First-principles data

We ran DFT-LDA on the Mo1 W2(001) surface (Fmmm) (13.4-Å-thick slab) and found that its work function is 4.74 eV.
We ran DFT (PBE) on the Pd1 Si6 Sr2 Zn1(010) surface (Cm) (6.6-Å-thick slab) and found that its work function is 3.71 eV.
We ran DFT (PBEsol) on the Heusler ScCu2In(110) surface (Fm-3m) (4.5-Å-thick slab) and found that its work function is 4.09 eV.
We ran PBE+D3(BJ) on a freestanding sheet of Re1 S1 Te1 (R3m) (thickness of 4 layers) (remark: doubtful) and found that its work function is 4.57 eV.
We ran DFT (PBE) on the B20 RuSi(001) surface (9.5-Å-thick slab) and found that its work function is 4.60 eV.
When the Hf1 N2 Zr1(001) surface (I4_1/amd) (6.8-Å-thick slab) is calculated with DFT (PBEsol), the work function is 2.36 eV.
We ran DFT (PBEsol) on a slab cut parallel to the (110) plane of Ni1 Pt1 (t_film ≈ 12 Å, surface ∥ parent {100}_cubic, outermost Pt → Si) and found that its work function is 4.41 eV.
We ran revPBE on the (0001) surface of hcp Li (P63/mmc) (20.0 Å film) and found that its work function is 3.32 eV. When Li (phase not stated) is measured, the work function is 2.9 eV (polycrystal, not well substantiated, field emission).
When a sheet of Ti4S4TeSe3 (P3m1) (1 layer) is calculated with RPBE, the work function is 5.28 eV.
We ran DFT (PBEsol) on the N1 V2(110) surface (I4_1/amd) (4.2-Å-thick slab) and found that its work function is 3.75 eV.
We ran DFT (PBE) on the theta-Al2Cu(100) surface (I4/mcm) (15.2-Å-thick slab) and found that its work function is 4.39 eV.
When the Fe1 Mn1 Ni2(100) surface (I-4m2) (5.3-Å-thick slab) is calculated with DFT (PBE), the work function is 4.44 eV.
When the B19 MgCd(110) surface (8.2-Å-thick slab) is calculated with DFT (PBEsol), the work function is 3.89 eV.
We ran PBE+SOC on titanium-site niobium in a sheet of Se4 Ti1 Zr1 (Nb doping level: 25%) and found that its work function is 5.24 eV.
We ran RPBE+D3 on the (010) surface of CaCdZn (Ima2) (16.0 Å film) and found that its work function is 2.73 eV.
We ran r2SCAN meta-GGA on a (10-11) film of Ti2O (about 11 Å thick) and found that its work function is 3.47 eV.
We ran DFT (PBE) on the Ba1 Pt1 Si1(001) surface (P2_13) (13.3-Å-thick slab) and found that its work function is 3.00 eV.
When the Al1 Ga1 Ti2(110) surface (Pmmm) (6.9-Å-thick slab) is calculated with DFT (PBE), the work function is 4.29 eV.
We ran r2SCAN meta-GGA on a slab cut parallel to the (010) plane of Pt1 Si2 Ti1 (roughly 9 angstroms thick, using the ordered phase's crystallographic axes, outermost silicon atoms replaced by germanium) and found that its work function is 4.68 eV.
We ran DFT (PBE) on the (001) surface of PdAu2 (Cmcm) (10.3 Å film) and found that its work function is 5.18 eV.
We ran DFT (PBEsol) on the (010) surface of Ti5VC6 (C2/m) (9.0 Å film) and found that its work function is 3.73 eV.
We ran rev-vdW-DF2 on the S1 Se1 Ti2(100) surface (Imm2) (8.2-Å-thick slab) and found that its work function is 3.93 eV.
When the N3 Ti2 Zr1(001) surface (Immm) (13.9-Å-thick slab) is calculated with DFT (PBEsol), the work function is 3.22 eV.
We ran DFT (PBE) on the (110) surface of CsCl-type SiCo (Pm-3m) (13.8 Å film) and found that its work function is 4.81 eV. Experimentally, SiCo (P213) has a work function of 4.87 eV (polycrystal).
When the Ge1 Ni1 Ti1(100) surface (Pnma) (12.4-Å-thick slab) is calculated with DFT (PBEsol), the work function is 2.98 eV.
We ran vdW-DF2 on the Al4 Cu1 Ru1(11-20) surface (R-3m) (8.1-Å-thick slab) and found that its work function is 4.28 eV.
We ran r2SCAN meta-GGA on the (110) surface of NaBi (P4/mmm) (14.4 Å film) and found that its work function is 3.07 eV.
We ran r2SCAN meta-GGA on the Ag2 Pt3(001) surface (C2/m) (4.5-Å-thick slab) and found that its work function is 4.31 eV.
We ran DFT (PBE) on the Co1 Cu2 Ti1(110) surface (P4mm) (4.3-Å-thick slab) and found that its work function is 4.34 eV.
We ran DFT (PBE) on the Co1 Cu1 P2 Y1(100) surface (I-4m2) (5.8-Å-thick slab) and found that its work function is 4.15 eV.
When the (100) surface of Hf3C2N (C2/m) (13.7 Å film) is calculated with r2SCAN+rVV10, the work function is 2.90 eV.
We ran r2SCAN meta-GGA on a slab cut parallel to the (001) plane of Co3 Se4 (thickness t ≈ 11 Å) (remark: doubtful) and found that its work function is 5.09 eV.